First-principles data

## monoclinic hafnium(IV) oxide, Ir_Hf defect, spin magnetic moments of 0 and 1 μB in charge states +1 and 0, respectively
r²SCAN results
remark: the spin is unsure; a lower electronic state was found; the host also self-traps holes; such energies were too low in their lab check
vertical photoionization energy for hole emission from charge state +1: 2.38 eV